{"formula": "vapor-phase ligand metathesis of Nb(CH3)3Cl2 with AlCl3 giving Nb(CH3)2Cl3 and Al(CH3)Cl2", "xc": "ωB97X-D3(BJ)", "Nb–C bond distance (reacting bond, first reactant) [angstrom]": 2.13, "Mayer bond order (MBO) of the reactive Nb–C bond in the first reactant": 1.13, "q(Nb) (Hirshfeld, reactant 1) [e]": 0.79, "internuclear distance of the reacting Al–Cl bond in the second reactant [angstrom]": 2.07, "Al–Cl Mayer bond order in the second reactant (reacting bond)": 1.27, "charge on the aluminum centre in the second reactant by Hirshfeld partitioning [e]": 0.54}
{"formula": "a-InGaZnO4", "case": "O atom (bonded to 2 In and 1 Ga; 2.47 Å from the defect) at interstitial H (charge +1; as a hydroxyl; nearest metals Ga at 2.4 Å, Ga at 2.6 Å, In at 2.7 Å, In at 2.8 Å and In at 2.8 Å)", "xc": "HSE06 on r2SCAN geometries", "remark": "such values missed their lab check; a learned potential made the glass", "oxygen-17 quadrupolar coupling C_Q [MHz]": 5.80}